Computed values

Calculations on the V<sub>O</sub>-Sn<sub>Hf</sub> complex in m-hafnium(IV) oxide (3-fold Hf-coordinated O site, mean distance 2.08 Å, total magnetic moment 0 μB for q = +2 and 1 μB for q = +1, metastable configuration for q = +2) with HISS + one-dimensional multiphonon theory with HSE06 coupling (remark: one charge is never the lowest (negative U); from an extrapolated curve; other routes probably dominate; depends on where the coupling is taken; such values missed their lab check badly, and real capture can be far faster) yield an electron capture cross-section σ<sub>n</sub> at room temperature via direct multiphonon emission, defect charge q = +2 before capture of 3.9e-18 cm².